First-principles data

At the DFT code (LDA) level, TiN/HfO₂ (2.9 nm)/SiO₂ (0.4 nm) with 1 Al and 1 Y in the cap plane and 1 Pt and 1 Ru in the contact plane shows a transistor threshold voltage VTH of 0.652 V, a base-10 logarithm of the gate leakage current density of -9.59 A/cm², a channel sheet density Ns of 0.823 10¹²/cm², an effective WF of 4.86 eV and a work of separation (WoS) of 7.78 J m-2. At the drift-diffusion with the PBEsol/HSE06 barrier level, the 2.2 nm HfO₂ film on 0.4 nm SiO₂ with a top electrode of WC, 1 N in the oxygen atomic layer and 3 Pt in the contact layer shows a transistor threshold voltage VTH of 0.704 V and a channel sheet density Ns of 0.434 10¹²/cm². According to VASP (PBE), ZrN metal gate on 1.8 nm HfO₂ over a 0.7 nm SiO₂ interfacial layer (vacant sites: 3 in the O plane, 4 in the contact plane) has a transistor threshold voltage VTH of -0.219 V, a base-10 logarithm of the gate leakage current density of -1.70 A/cm², a channel sheet density Ns of 14.9 10¹²/cm² and an effective WF of 3.99 eV. At the drift-diffusion with the PBEsol/HSE06 barrier level, HfN on 2.4 nm HfO2 and 0.5 nm SiO2, oxygen plane with 3 C shows a transistor threshold voltage VTH of 0.241 V.